## trigonal InCuCa (No. 157), neutral V(Cu) (next to 3 Ca and 6 In), 27-atom cell, from the pure elements
optB88-vdW results
remark: doubtful: it includes the strain energy of another functional's geometry
defect formation energy: 0.40 eV

## tetragonal AlIr₂NbCa(100) surface (No. 119), 8.3 Å film
r2SCAN meta-GGA results
surface energy: 1.68 J/m²

## triclinic Bi₃Sb₃S₂Te₇ (No. 1)
mBEEF results
calculated widest gap near the Fermi level: 0.520 eV
calculated gap between filled and empty levels: 0.520 eV

## CuAg2Sn3Sb3 (R3)
HISS results
remark: doubtful: it includes the strain energy of another functional's geometry
energy of mixing from CuSnSb and AgSnSb in the P3m1 structure: 26.58 meV/atom

## Ni5Al (Cmmm), Pt substituting for Ni (site 2 of 3), 1 in 30
r2SCAN meta-GGA results
lattice constant a: 3.553 Å
lattice constant b: 10.56 Å
lattice constant c: 3.509 Å
mean distance from the doped site to its 12 nearest neighbours: 2.539 Å
change in volume per atom: 1.516 %

## CoNi2Al2 (R-3m)
MACE-MPA-0 (machine-learned potential) results
remark: without LO-TO splitting
top optical phonon: 334 cm⁻¹

## Ag3NO3Se (R3c), Br substituting for Se, 1 in 4
GGA-PBEsol results
net spin moment of the cell: 0.982 μB
largest spin moment on one atom: 0.165 μB

## AgGaS2 (Pmn21)
HSE06 hybrid DFT results
energy of formation: -0.52 eV per atom
measured: AgGaS2 (I-42d): formation enthalpy -302.8 kJ/mol (298 K, EMF)

## hexagonal Au₃LiNa₂ (No. 194), Mg(Na), 1 in 12
HSE06 hybrid DFT results
density of states within about 0.4 eV of the Fermi level: 0.230 states/eV per atom

## Ca2Au3Zn4Sn (P-4m2), neutral Ca vacancy, 30-atom cell
BEEF-vdW results
density of states within about 0.4 eV of the Fermi level: 0.395 states/eV per atom

## tetragonal NiRhLaSi₂ (No. 119), Cu(Ni), 1 in 5
TM results
density of states within about 0.4 eV of the Fermi level: 0.765 states/eV per atom

## trigonal Zn₃CdS₂Te₂ (No. 156)
r2SCAN meta-GGA results
energy of formation: -0.69 eV per atom

## trigonal Ga₂Rh₃Mn (No. 164), neutral V(Ga), 36-atom cell
r2SCAN meta-GGA results
density of states within about 0.4 eV of the Fermi level: 0.428 states/eV per atom
spin polarisation near the Fermi level: 36.36 %
net spin moment of the cell: 27.34 μB
largest spin moment on one atom: 3.896 μB

## tetragonal GaCo₅Mn₄ (No. 123), Ni(Co) (next to 6 Co and 8 Mn), 1 in 20
r2SCAN meta-GGA results
lattice constant a: 2.854 Å
lattice constant c: 14.23 Å
mean distance from the doped site to its 14 nearest neighbours: 2.641 Å
change in volume per atom: 0.471 %

## trigonal NiMnSe₂(101̄0) surface (No. 164), 6.3 Å film
r2SCAN meta-GGA results
surface energy: 0.45 J/m²

## monoclinic InCu₂Pd₈(001) surface (No. 12), 11.8 Å film
HSE06 hybrid DFT results
work function: 4.73 eV